DFT results

Q: What does DFT-PBEsol give for Li2AgNbS4 (space group P-42m, #111)?
A: The elastic Debye temperature θD is 196.6 K.

Task: estimate the MACE-MPA-0 (machine-learned potential) result for Zr3Si3N8 (space group Pm, #6).
Answer: elastic Debye temperature θD 374.9 K

Task: estimate the PET-OMat-S (machine-learned potential) result for Li2Ga2AlSn (space group Cm, #8).
Answer: elastic Debye temperature θD 254.3 K

Task: estimate the DFT-PBEsol result for ordered Mg0.75Zn0.25SiO3 (space group C2, #5).
Answer: elastic Debye temperature θD 608.5 K